Computed values

BxAl1−xN (x = 0.75) (P63/mmc), statistically disordered mixed crystal / r2SCAN+rVV10 (remark: The cell didn't keep the structure that is given, since its atoms moved up to 1.1 Å from their sites, so its values are those of a distorted form) / avg. interatomic distance for bonded B–N pairs: 1.47 Å / avg. interatomic distance for bonded Al–N pairs: 1.80 Å
zinc-blende InP (F-43m), Mg on In's site next to interstitial H / HSE06 / Eb for Fermi level at the valence band maximum (positive means attraction): 0.67 eV / Eb for Fermi level in the middle of the gap (positive means attraction): 0.67 eV / Eb for Fermi level at the conduction band minimum (positive means attraction): 0.61 eV / Eb for neutral pair from neutral constituents (positive means attraction): 2.02 eV
m-hafnium oxide, complex of a Ta dopant on a Hf site and a S dopant on an O site / HSE06 (remark: some electrons of S_O–Ta_Hf(-2) may be the host's own; a level of S_O–Ta_Hf may be missing) / net spin moment at charge -2: 1 μB
ZrxCe1−xO2 (x = 0.257) (Fm-3m), statistically disordered mixed crystal / r2SCAN / mean Zr–O NN distance: 2.27 Å / mean Ce–O NN distance: 2.35 Å
BaSn2O3 (C2/c), interstitial H / r2SCAN with HSE06 band edges / (-1/+1) transition level above the valence band: 1.19 eV / (-1/+1) transition level below the conduction band: 0.53 eV
P4Pd2Sr (Fddd), neutral P vacancy defect, under phosphorus-rich conditions / r2SCAN / formation energy of the unrelaxed defect: 1.96 eV / net moment change: 0.0 μB
type-I clathrate Au3Ba4Si20 (1 0 0) surface, Ba3Au2Si4-terminated, with 2 Si beneath and, on the other side, terminated by 2 Si, with 4 Si beneath / r2SCAN / mean surface energy γ: 1.03 J/m² / half the trace of the mean surface stress tensor (tensile positive): -0.3 N/m
GeLiO5Ta (0 0 1) surface (C2/c), terminated by a half layer of LiGeO, with O beneath / r2SCAN / Li surface-atom displacement along the outward normal, referenced to the slab center: -0.33 Å / O surface-atom displacement along the outward normal, referenced to the slab center: -0.23 Å / Ge surface-atom displacement along the outward normal, referenced to the slab center: -0.86 Å